Calculated properties

1. In-Ga-Zn oxide (amorphous, 1:4:1 metal atomic ratio), O atom (bonded to 2 In, 1 Ga and 1 Zn; 3.30 Å from the defect) at an O vacancy holding one H (charge +1; as H on metal; the missing O was bonded to 3 Ga; nearest metals Ga at 1.8 Å, Ga at 2.0 Å, Ga at 2.2 Å, Ga at 3.1 Å and Zn at 3.1 Å): HSE06 on r2SCAN geometries (remark: such values missed their lab check; a learned potential made the glass) ¹⁷O quadrupole coupling C_Q (eQV_zz/h) -3.74 MHz
2. wurtzite-type AlN containing O at 6.25% of anion sites and charge-balancing cation vacancies at 2.08% of cation sites, (0001) film at -2% biaxial strain, Al47N45O3 cell: GGA-PBEsol (remark: not checked against measurements) ε11^S (static, ⊥ c) 7.78, static relative permittivity εr along c at constant strain 9.40
3. SiO2 on the polar faces of 4H-SiC (model 4), C atom (bonded to 4 Si at 1.83 to 1.91 Å; 2.7 Å from the defect's centre; 1.4 Å into the 4H-SiC from the interface at the Si face (0001) of 4H-SiC) at a C dangling bond (backed by three Si, a C adatom on the hollow site) (charge -1; 0.4 Å into the amorphous SiO2 from the interface at the Si face (0001) of 4H-SiC) in a stack: PBEsol ΔSCF on HSE06 geometries (remark: atoms' shifts narrowly missed their lab check; one small model of the interface) C 1s binding energy shift with respect to the same atom without the defect -0.66 eV, C 1s chemical shift due to initial-state effects, relative to the same atom in the defect-free system -0.62 eV, core-hole screening contribution to the C 1s shift with respect to the same atom in the absence of the defect -0.04 eV
4. hexagonal close-packed ruthenium (11-20) with 7.5 × 10¹⁸ carbon atoms per m², deposited randomly and annealed, mean of 2 samples, 80 Å² surface cell: r2SCAN + Boltzmann transport (remark: this method missed its lab check) 1 - p (0 for a specular surface) 0.826, one surface's contribution to (ρ − ρ0)d in a thick film, averaged over all current directions 6.36 μΩ cm nm, thickness-normalised excess resistivity Δρ·d for one surface of a thick film, current in the [0001] direction 3.59 μΩ cm nm, thickness-normalised excess resistivity Δρ·d for one surface of a thick film, current in the [1-100] direction 9.13 μΩ cm nm
5. substitutional Co on Si sites at the CoSi(001)/TiN(111) interface (B20 CoSi, N-terminated TiN), one antisite atom per 1.15 nm², matched at 6:15 surface cells, rotated by 0°, TiN strained by 1.5% and -2.4%: GGA-PBEsol (remark: not checked against measurements; an idealized interface, with no sites tried inside the TiN; the interface was relaxed in a higher electronic state) segregation energy at the most stable site, relative to a substitutional site in bulk CoSi (negative = favorable segregation) -0.89 eV
6. amorphous Si3N4 surface with 4.3 NH2 nm⁻² and 4.3 NH nm⁻², reaction Ru(chd)(CO)3 → Ru(chd)(CO)2* + CO (Ru(chd)(CO)3 = tricarbonyl(1,3-cyclohexadiene)ruthenium) at a full inhibitor layer of acetylacetone (enol) (bound by Hacac + NH2* → C5H7O2* + NH3; 3.4 per nm²), less one molecule per cell,, 1.16 nm² cell: optB88-vdW//r2SCAN+rVV10 (remark: not checked against measurements; its edge-sharing tetrahedra may be unusually reactive; one patch of a glass that a learned potential made; the slab has a lower form) reaction energy to the adsorbed products, relative to the separated reactants 1.32 eV, net reaction energy with reactants and products at infinite separation 1.22 eV
7. ZrSiO4 in I41/amd, Sb on Zr's site: G0W0@r2SCAN + r2SCAN relaxation energies (remark: the host's gap may be too narrow; not converged with the cell's size; not checked against measurements) (+1/-1) level relative to the valence band maximum 3.36 eV
8. monoclinic zirconia in P2_1/c, As_{O}, charge +2, spin 1/2, on the O site with 3 Zr at a mean 2.09 Å, about C1 symmetry, nucleus: O with 4 Zr at 2.05 to 2.34 Å, 2.57 Å from the atom with the most spin: HSE (remark: this charge is never the stable one) local p-channel spin population (PAW-sphere projection) 0.016 electrons
9. surface reaction SiCl3CH3(ads) → SiCl2CH3(ads) + Cl(ads) on C49-TiSi2(021) with Si termination (lattice parameters a < c < b): harmonic transition-state theory on r2SCAN+rVV10//rev-vdW-DF2 (remark: the same calculation in rev-vdW-DF2 missed its lab check on barriers) log10(kf/s⁻¹) at 200 °C 3.3, log10(kf/s⁻¹) at 300 °C 4.8, log10(kf/s⁻¹) at 400 °C 5.8, 300 °C reverse rate constant per site at unit coverages, log10(k/s⁻¹) -5.0, log10 of the fraction of gas-phase collisions with the surface that lead to reaction at 300 °C -8.3
10. bare (111)-oriented copper surface, O atom (bonded to H, and to 3 Cu of the surface) of intact adsorbed OH, coverage 1.14 per nm²: RPBE ΔSCF on r2SCAN+rVV10 geometries Fermi-referenced O 1s XPS binding energy calibrated to a single measured peak 531.17 eV
11. one Ag atom replacing one Si atom 0.5 Å under the Si-terminated (112) face of WSi2 in its tetragonal form: BEEF-vdW on rescaled rev-vdW-DF2 geometries (remark: the same calculation in rev-vdW-DF2 missed its lab check on pure metals) substitution energy of Ag for Si relative to bulk Ag and bulk Si 0.44 eV, E_seg (vs. equivalent site 4.4 Å deep, negative when this site is preferred) -2.72 eV
12. In-Ga-Zn oxide (amorphous, 1:3:2 metal atomic ratio), H atom (neighbours Ga at 1.55 Å (which has 3 O); nearest O at 2.48 and 2.49 Å) at an O vacancy holding one H (charge 0; as H on metal; the missing O was bonded to 2 Ga and 1 Zn; nearest metals Zn at 1.4 Å, Ga at 1.9 Å, Ga at 2.3 Å, Zn at 3.1 Å and Zn at 3.7 Å): HSE06 on r2SCAN geometries (remark: not checked against measurements; a learned potential made the glass; this form is never the stable one in HSE06) ¹H Fermi contact hyperfine coupling 1.4 MHz, ¹H hyperfine coupling tensor principal component (smallest in magnitude) 0.5 MHz, principal ¹H hyperfine coupling constant of intermediate magnitude 0.6 MHz, largest-magnitude eigenvalue of the ¹H hyperfine matrix 3.1 MHz
13. free pair of neutral titanium and chromium atoms, lowest electronic state found, spin-unrestricted: scalar-relativistic MP2 (remark: less sure, as one determinant describes the pair poorly; unlike r2SCAN's) 2M_S at R = 1.4 Å 0.00, 2M_S at R = 1.5 Å 0.00, 2M_S at R = 1.6 Å 0.00
14. α-quartz SiO2 in P3221, F on O's site next to P on Si's site, in its lowest form at each charge: HSE (remark: not checked against measurements) relaxation volume in charge state 0 16.9 Å³, dE_f/dε for biaxial strain in the (001) plane, tension positive, q = 0 -73 meV/%, lowest slope of formation energy vs. tensile strain among defect orientations, uniaxial stress along [100], charge 0 -49 meV/%, highest slope of formation energy vs. tensile strain among defect orientations, uniaxial stress along [100], charge 0 -19 meV/%
15. bare (111)-oriented rhodium surface, ordered monolayer of the thiol C4H10S (R-SH → RS* + ½ H2, R = butyl), 4.02 molecules per nm², 1 per cell: rev-vdW-DF2 (remark: not checked against measurements) average reaction energy per adsorbate (uncoated surface and gas as reference, negative = favourable) -2.25 eV, reaction energy per unit area relative to the uncoated surface and gas-phase molecules (negative = favorable) -9.0 eV/nm², φ (uncoated substrate) 5.46 eV
16. amorphous InGaZnO4 of low density (5.53 g/cm³), Ga atom (with a share of the trapped electrons; neighbours O at 1.87, 1.91 and 1.96 Å; nearest metal Zn at 2.61 Å; 1.46 Å from the defect) at an O vacancy (charge 0; the missing O was bonded to 1 In, 1 Ga and 1 Zn; nearest metals Ga at 1.5 Å, Zn at 1.7 Å, In at 2.1 Å, Ga at 2.8 Å and Ga at 3.3 Å): HSE06 ΔSCF on r2SCAN geometries (remark: not checked against measurements; a learned potential made the glass) Ga 2p core-level binding energy shift relative to the Ga average in the defect-free film -0.06 eV
17. TiO2 (anatase, (101) surface, no adsorbates), ordered monolayer of the amine C6H7N (R-NH2 → RNH2*, R = phenyl): r2SCAN+rVV10 on rev-vdW-DF2 geometries (remark: this kind of calculation missed its lab check) most favourable monolayer density in terms of energy per molecule (of 2.58, 3.45 and 5.17) 2.58 molecules/nm²
18. first transition state in the aqueous cleavage of the Si-O bond of Si(OSiH3)2F-OSiH3 (a cluster model of SiO2) by HF2⁻ with NH4⁺, 3 further explicit waters, etchant at 1 mol/L, its parts already together, associative path; at this point: Si-F forms: ωB97M-V/SMD//B3LYP-D4 Wiberg bond order between the central Si and the leaving O 0.71, partial charge on the central Si from IAO population analysis 1.96 e, IAO charge on the leaving O -1.00 e, WBI(Si–F, forming) 0.14
19. amorphous Si2N2O with 1.7 NH2, 3.4 OH and 3.4 NH per nm², reaction N-H* + SiH3Me → N-SiH2Me* + H2 (SiH3Me = methylsilane), 1.18 nm² cell, gas at 10 Pa: transition-state theory on ωB97M-V//r2SCAN+rVV10 (remark: r2SCAN+rVV10 missed its lab check on sticking probabilities; its edge-sharing tetrahedra may be unusually reactive; one patch of a glass that a learned potential made; the slab has a lower form; with estimated vibrations) log10 of the first-order rate constant for reaction of the adsorbed species, in s⁻¹, at 250 °C -4.1
20. N on O's site in amorphous In-Ga-Zn oxide (In:Ga:Zn = 2:1:1), at an O site originally bonded to In at 2.02 Å, In at 2.06 Å, In at 2.12 Å, Fermi level at the conduction band minimum, against ½N2 and ½O2: HISS (remark: a learned potential made the glass; not checked against measurements, and a related check on crystals missed; a single hole may be bound too weakly; one site in one model) formation energy at charge 0 4.86 eV
21. cubic yttrium oxide, (H_{i} + O_{i}) complex, charge -1: r²SCAN net Bader charge of one oxygen atom located 0.5 Å from the centre of the defect -1.42 e, net Bader charge of one oxygen atom located 1.9 Å from the centre of the defect -1.44 e, mean Bader charge per atom for 2 Y atoms lying 2.2 Å from the defect center 2.21 e, net Bader charge of one yttrium atom located 2.5 Å from the centre of the defect 2.23 e, net Bader charge of one oxygen atom located 2.5 Å from the centre of the defect -1.45 e, net Bader charge of one oxygen atom located 2.7 Å from the centre of the defect -1.45 e
22. CaF2 in Fm-3m, Ge on Ca's site, in the growth that favours it most, with chemical potentials relative to the elements of 0 eV for Ge and -5.87 eV for Ca: r2SCAN with HSE06 band edges (remark: not checked against measurements) formation energy (charge +2, Fermi level at VBM) -6.74 eV, formation energy (charge +1, Fermi level at VBM) -2.15 eV, formation energy (charge 0, Fermi level at VBM) 1.06 eV, formation energy (charge -1, Fermi level at VBM) 9.05 eV, formation energy (charge -2, Fermi level at VBM) 17.20 eV, defect formation energy with EF halfway between the VBM and CBM 1.06 eV
23. tungsten in Im-3m, self-supporting film (orientation (110), thickness 0.9 nm), 4 atomic layers, 300 K, current along [001]: r²SCAN (remark: not checked against measurements) width-normalised ballistic conductance for a chemical potential shift of -0.2 eV 15.8 G₀/nm, width-normalised ballistic conductance for a chemical potential shift of -0.1 eV 16.1 G₀/nm, width-normalised ballistic conductance for a chemical potential shift of +0.1 eV 15.9 G₀/nm, width-normalised ballistic conductance for a chemical potential shift of +0.2 eV 16.5 G₀/nm
24. Gd-doped polar orthorhombic HfO2 (Pca2₁) with Gd on 6.25% of cation sites and charge-compensating vacancies on 1.56% of O sites, (111) film at -3% biaxial strain, one quasi-random Hf30Gd2O63 cell: r²SCAN (remark: not checked against measurements) one third of the trace of the static dielectric tensor at fixed strain 21.2, static dielectric constant perpendicular to the film plane at constant strain 23.0, average ion-clamped dielectric constant ε∞ 4.68, static k value along the long a-axis at fixed strain 18.5, strain-clamped static dielectric constant εbb 21.9, ε33^S (static, polar axis c) 23.0